Calculated properties

Crystal, Symmetry, Theory, V/N [A^3/atom]
BeFeO4, I-4, PBE, 13.9
Cu4TiTe4, P-43m, r2SCAN, 23.8
TlOF, Fddd, PBE, 14.4
LuOs, Pm-3m, r2SCAN, 18.3